r2SCAN + T-matrix and Boltzmann transport predicts that P on Al's site in α-Al2O3 (R-3c) (charge -2, P relaxed off the site, no free-carrier scattering, 1e20 defects/cm³) (remark: this method missed its lab check on dopants that give free carriers; the defect's scattering is probably a little low) has a mean defect scattering rate of 2 THz phonons of 2.4 ns⁻¹, a mean defect scattering rate of 3 THz phonons of 15 ns⁻¹, a mean defect scattering rate of 4 THz phonons of 78 ns⁻¹, a mean defect scattering rate of 6 THz phonons of 300 ns⁻¹, a mean defect scattering rate of 8 THz phonons of 260 ns⁻¹ and a mean defect scattering rate of 12 THz phonons of 240 ns⁻¹.
HSE06 (partly with r2SCAN force constants) + T-matrix and Boltzmann transport predicts that the Fe_i defect in β-gallium oxide (C2/m, monoclinic) (1 × 10^20 defects per cm^3, each with charge +1 and 3 unpaired electrons, no phonon scattering by free carriers) (remark: the same calculation in r2SCAN missed its lab check on dopants that give free carriers; the defect's scattering is probably a little low; leaves out scattering by the defect's spin or reorientation; the longest shear waves are probably too slow; rough, as an atom is too loosely held to be harmonic) has a mean defect scattering rate of 1 THz phonons of 0.78 ns⁻¹.
r2SCAN + T-matrix and Boltzmann transport gives interstitial F in BN (F-43m) (charge +1, no free-carrier scattering, 1e20 defects/cm³) (remark: this method missed its lab check on dopants that give free carriers; the defect's scattering is probably a little low) a mean defect scattering rate of 3 THz phonons of 0.21 ns⁻¹, a mean defect scattering rate of 4 THz phonons of 50 ns⁻¹, a mean defect scattering rate of 6 THz phonons of 3.1 ns⁻¹, a mean defect scattering rate of 8 THz phonons of 13 ns⁻¹, a mean defect scattering rate of 12 THz phonons of 70 ns⁻¹ and a mean defect scattering rate of 16 THz phonons of 86 ns⁻¹.
PBEsol (partly with r2SCAN force constants) + T-matrix and Boltzmann transport predicts that Er on C's site in C (Fd-3m) (charge -1, no free-carrier scattering, 1e20 defects/cm³) (remark: the same calculation in r2SCAN missed its lab check on dopants that give free carriers; from a small supercell, whose images affect the defect strongly) has a mean defect scattering rate of 4 THz phonons of 21 ns⁻¹, a mean defect scattering rate of 6 THz phonons of 20 ns⁻¹, a mean defect scattering rate of 8 THz phonons of 35 ns⁻¹, a mean defect scattering rate of 12 THz phonons of 100 ns⁻¹, a mean defect scattering rate of 16 THz phonons of 190 ns⁻¹ and a mean defect scattering rate of 24 THz phonons of 140 ns⁻¹.
r2SCAN + T-matrix and Boltzmann transport gives the Al_Ge defect in argutite (germanium dioxide) (defect charge -1, concentration 1e20 cm⁻³, carrier-phonon scattering not included) (remark: this method missed its lab check on dopants that give free carriers; the defect's scattering is probably a little low) a mean defect scattering rate of 1.5 THz phonons of 0.081 ns⁻¹, a mean defect scattering rate of 2 THz phonons of 0.23 ns⁻¹, a mean defect scattering rate of 3 THz phonons of 1.0 ns⁻¹, a mean defect scattering rate of 4 THz phonons of 4.0 ns⁻¹, a mean defect scattering rate of 6 THz phonons of 36 ns⁻¹ and a mean defect scattering rate of 8 THz phonons of 62 ns⁻¹.
HSE06 (partly with r2SCAN force constants) + T-matrix and Boltzmann transport predicts that the Sb_P defect in GaP (gallium phosphide) (neutral defects at 1e20 cm⁻³) (remark: the same calculation in r2SCAN missed its lab check) has a mean defect scattering rate of 0.5 THz phonons of 0.017 ns⁻¹, a mean defect scattering rate of 1 THz phonons of 0.35 ns⁻¹, a mean defect scattering rate of 1.5 THz phonons of 3.2 ns⁻¹, a mean defect scattering rate of 2 THz phonons of 40 ns⁻¹ and a mean defect scattering rate of 3 THz phonons of 53 ns⁻¹.
PBEsol (partly with r2SCAN force constants) + T-matrix and Boltzmann transport gives the As_Zn defect in ZnInGaO4 (indium gallium zinc oxide) (R3m, rhombohedral) (ordered host, 1×10²⁰ defects per cm³ in charge state +1, excluding free-carrier scattering) (remark: the same calculation in r2SCAN missed its lab check on dopants that give free carriers; the defect's scattering is probably a little low; the real, disordered material conducts heat much less well; rough, as it relaxed to another structure than r2SCAN's; that move may be an artifact of one k-point) a mean defect scattering rate of 0.5 THz phonons of 0.21 ns⁻¹, a mean defect scattering rate of 1 THz phonons of 5.5 ns⁻¹, a mean defect scattering rate of 1.5 THz phonons of 120 ns⁻¹, a mean defect scattering rate of 2 THz phonons of 160 ns⁻¹, a mean defect scattering rate of 3 THz phonons of 66 ns⁻¹ and a mean defect scattering rate of 4 THz phonons of 55 ns⁻¹.
HSE06 (partly with r2SCAN force constants) + T-matrix and Boltzmann transport gives the C_Sn defect in rutile tin dioxide (P42/mnm, tetragonal) (zero net charge, vacancy-interstitial-type complex with carbon off-center, concentration 1x10^20 cm^-3) (remark: the same calculation in r2SCAN missed its lab check) a mean defect scattering rate of 1.5 THz phonons of 9.0 ns⁻¹, a mean defect scattering rate of 2 THz phonons of 38 ns⁻¹, a mean defect scattering rate of 3 THz phonons of 170 ns⁻¹, a mean defect scattering rate of 4 THz phonons of 130 ns⁻¹, a mean defect scattering rate of 6 THz phonons of 200 ns⁻¹ and a mean defect scattering rate of 8 THz phonons of 140 ns⁻¹.
PBEsol (partly with r2SCAN force constants) + T-matrix and Boltzmann transport predicts that interstitial O in zinc-blende AlAs (F-43m) (charge -2, no free-carrier scattering, 1e20 defects/cm³) (remark: the same calculation in r2SCAN missed its lab check on dopants that give free carriers; the defect's scattering is probably a little low) has a mean defect scattering rate of 0.5 THz phonons of 0.052 ns⁻¹, a mean defect scattering rate of 1 THz phonons of 0.96 ns⁻¹, a mean defect scattering rate of 1.5 THz phonons of 5.7 ns⁻¹, a mean defect scattering rate of 2 THz phonons of 37 ns⁻¹, a mean defect scattering rate of 3 THz phonons of 120 ns⁻¹ and a mean defect scattering rate of 4 THz phonons of 150 ns⁻¹.
HSE06 (partly with r2SCAN force constants) + T-matrix and Boltzmann transport gives the Sn_Mg defect in MgO (magnesium oxide) (neutral defects at 1e20 cm⁻³) (remark: the same calculation in r2SCAN missed its lab check) a mean defect scattering rate of 2 THz phonons of 2.4 ns⁻¹, a mean defect scattering rate of 3 THz phonons of 39 ns⁻¹, a mean defect scattering rate of 4 THz phonons of 420 ns⁻¹, a mean defect scattering rate of 6 THz phonons of 170 ns⁻¹, a mean defect scattering rate of 8 THz phonons of 140 ns⁻¹ and a mean defect scattering rate of 12 THz phonons of 180 ns⁻¹.
PBEsol (partly with r2SCAN force constants) + T-matrix and Boltzmann transport gives Er on Al's site in wurtzite AlN (P63mc) (neutral, 1e20 defects/cm³) (remark: the same calculation in r2SCAN missed its lab check) a mean defect scattering rate of 2 THz phonons of 18 ns⁻¹, a mean defect scattering rate of 3 THz phonons of 660 ns⁻¹, a mean defect scattering rate of 4 THz phonons of 160 ns⁻¹, a mean defect scattering rate of 6 THz phonons of 77 ns⁻¹, a mean defect scattering rate of 8 THz phonons of 94 ns⁻¹ and a mean defect scattering rate of 12 THz phonons of 73 ns⁻¹.
HSE06 (partly with r2SCAN force constants) + T-matrix and Boltzmann transport gives the Cd_Si defect in 4H-silicon carbide (P63mc, hexagonal) (4H polytype, Si(h) site, q = -2, no phonon-carrier scattering, defect concentration 1×10²⁰ cm⁻³) (remark: the same calculation in r2SCAN missed its lab check on dopants that give free carriers; the defect's scattering is probably a little low; from a small supercell, whose images affect the defect strongly) a mean defect scattering rate of 2 THz phonons of 1.3 ns⁻¹, a mean defect scattering rate of 3 THz phonons of 20 ns⁻¹, a mean defect scattering rate of 4 THz phonons of 650 ns⁻¹, a mean defect scattering rate of 6 THz phonons of 75 ns⁻¹, a mean defect scattering rate of 8 THz phonons of 71 ns⁻¹ and a mean defect scattering rate of 12 THz phonons of 91 ns⁻¹.
PBEsol (partly with r2SCAN force constants) + T-matrix and Boltzmann transport predicts that P on In's site in bixbyite In2O3 (Ia-3) (C2-symmetric In site, charge +2, no free-carrier scattering, 1e20 defects/cm³) (remark: the same calculation in r2SCAN missed its lab check on dopants that give free carriers; the defect's scattering is probably a little low) has a mean defect scattering rate of 0.5 THz phonons of 0.38 ns⁻¹, a mean defect scattering rate of 1 THz phonons of 6.5 ns⁻¹, a mean defect scattering rate of 1.5 THz phonons of 44 ns⁻¹, a mean defect scattering rate of 2 THz phonons of 160 ns⁻¹, a mean defect scattering rate of 3 THz phonons of 160 ns⁻¹ and a mean defect scattering rate of 4 THz phonons of 140 ns⁻¹.
r2SCAN + T-matrix and Boltzmann transport gives the W_Ge defect in Ge (germanium) (neutral defect with 2 unpaired electrons, concentration 1 × 10²⁰ cm⁻³) (remark: this method missed its lab check; leaves out scattering by the defect's spin or reorientation) a mean defect scattering rate of 0.5 THz phonons of 0.059 ns⁻¹, a mean defect scattering rate of 1 THz phonons of 1.2 ns⁻¹, a mean defect scattering rate of 1.5 THz phonons of 13 ns⁻¹, a mean defect scattering rate of 2 THz phonons of 110 ns⁻¹, a mean defect scattering rate of 3 THz phonons of 60 ns⁻¹ and a mean defect scattering rate of 4 THz phonons of 15 ns⁻¹.
r2SCAN + T-matrix and Boltzmann transport predicts that the Sn_P defect in cubic aluminum phosphide (defect charge -1, concentration 1e20 cm⁻³, carrier-phonon scattering not included) (remark: this method missed its lab check on dopants that give free carriers; the defect's scattering is probably a little low) has a mean defect scattering rate of 1 THz phonons of 0.54 ns⁻¹, a mean defect scattering rate of 1.5 THz phonons of 4.9 ns⁻¹, a mean defect scattering rate of 2 THz phonons of 56 ns⁻¹, a mean defect scattering rate of 3 THz phonons of 120 ns⁻¹, a mean defect scattering rate of 4 THz phonons of 100 ns⁻¹ and a mean defect scattering rate of 6 THz phonons of 100 ns⁻¹.
r2SCAN + T-matrix and Boltzmann transport predicts that the P_Ga defect in GaAs (gallium arsenide) (defect charge +2, concentration 1e20 cm⁻³, carrier-phonon scattering not included) (remark: this method missed its lab check on dopants that give free carriers; the defect's scattering is probably a little low) has a mean defect scattering rate of 0.5 THz phonons of 0.0075 ns⁻¹, a mean defect scattering rate of 1 THz phonons of 0.13 ns⁻¹, a mean defect scattering rate of 1.5 THz phonons of 1.1 ns⁻¹, a mean defect scattering rate of 2 THz phonons of 14 ns⁻¹, a mean defect scattering rate of 3 THz phonons of 57 ns⁻¹ and a mean defect scattering rate of 4 THz phonons of 5.0 ns⁻¹.